Simulation summary

Crystal; Symmetry; Case; Theory; Remark; Result
tetragonal KNaCdTe2; I-4m2; -; PBEsol; -; "elastic constant C13 9.82 GPa; elastic constant C33 35.13 GPa; elastic constant C44 0.92 GPa; Poisson's ratio (Hill average) 0.382"
orthorhombic RhGeO4; Cmmm; -1% [010] uniaxial strain; r2SCAN; -; "density of states within about 0.2 eV of the Fermi level 0.468 states/eV per atom; energy relative to the unstrained cell 1.672 meV/atom; uniaxial stress, positive in tension -5.685 GPa"
Cd3Zn2S5; I-4m2; -; HSE06; -; theoretical band gap 2.45 eV
MgSn2Sb2; Cmc21; -; PBEsol; without LO-TO splitting; highest zone-center phonon frequency 205 cm⁻¹